Computed values

Fe8Co7Ni (P4/mmm), at 3 GPa
functional: PBE
relative volume change: -1.559 %

tetragonal Fe1 Pd3 (I4/mmm)
functional: vdW-DF
calculated E_g: 0.0 eV
experimental value: Fe1 Pd3 (Pm-3m): band gap = 0 eV (a metal, no gap)

monoclinic ordered AlP0.75As0.25 (Pm)
functional: PET-MAD-S 1.6+D3(BJ) (machine-learned potential)
remark: without LO-TO splitting
highest phonon wavenumber at q = 0 (without LO–TO splitting): 437 cm^-1

1T-PtSe2 (P-3m1), under biaxial strain of -1% in the (0001) plane
functional: PBE+D3(BJ)
electronic density of states near the Fermi level (within about 0.2 eV): 0.239 states/eV per atom
Fermi-surface average of v_F: 4.632 10⁵ m/s
energy relative to the unstrained structure: 2.406 meV/atom
average in-plane stress (σ_xx + σ_yy)/2 (tensile > 0): -1.954 GPa

In3Ga2P5 (I-4m2)
functional: LDA
calculated min. direct gap: 0.969 eV

Se2 Zr1, atomically thin sheet
functional: PBEsol
lowest Γ-point phonon frequency excluding acoustic modes (imaginary reported as negative): 103.0 cm^-1

cubic Mg1 Nb1 (Pm-3m)
functional: PBE
remark: doubtful; without LO-TO splitting
highest phonon wavenumber at q = 0 (without LO–TO splitting): 262 cm^-1

hexagonal Ni1 Pd1 Si1 (P-62m), uniaxial [0001] strain of +1.5%
functional: PET-OMat-S (machine-learned potential)
energy relative to the unstrained structure: 0.693 meV/atom
uniaxial stress (tension positive): 1.213 GPa